Calculated properties

CuMnO₂F₂ (space group Cmmm) by r2SCAN+U+rVV10 -> volume 11 Å³ per atom